Simulation summary

## AsCdPSi (#24), wavelength: 1550
HSE06 with independent particles, at 1550 nm results
real part of the refractive index at 1550 nm from HSE06 bands (provided the direct gap exceeds the photon energy): 3.06
HSE06 birefringence at 1550 nm (if below the direct band gap): 0.032

## HgMgP4Si2 (#82), wavelength: 1550
HSE06 with independent particles, at 1550 nm results
real part of the refractive index at 1550 nm from HSE06 bands (provided the direct gap exceeds the photon energy): 2.98
HSE06 birefringence at 1550 nm (if below the direct band gap): 0.057